DFT results

Calculations on orthorhombic Ca2PtAu (Amm2, orthorhombic) with LDA yield an electronic DOS in a window of about ±0.2 eV centered on the Fermi energy of 0.363 states/eV per atom and a Fermi-surface average of vF of 6.157 10⁵ m/s.
Calculations on L21 MnFe2Ga (Fm-3m, cubic) with PBEsol (remark: not the ground state) yield an electronic DOS in a window of about ±0.2 eV centered on the Fermi energy of 0.428 states/eV per atom, a Fermi-surface average of vF of 1.651 10⁵ m/s, a spin polarisation in the vicinity of the Fermi level of 75.79 % and a highest spin moment of any atom of 2.338 μ_B.
Calculations on tetragonal ScZrCuZn (P4mm, tetragonal) with r2SCAN+D3(BJ) yield an electronic DOS in a window of about ±0.2 eV centered on the Fermi energy of 0.665 states/eV per atom, a Fermi-surface average of vF of 3.232 10⁵ m/s, a spin polarisation in the vicinity of the Fermi level of -3.54 % and a highest spin moment of any atom of 0.591 μ_B.
Calculations on tetragonal ordered TaZrGe0.5Si0.5 (P4mm, tetragonal) with WC yield an electronic DOS in a window of about ±0.2 eV centered on the Fermi energy of 0.676 states/eV per atom.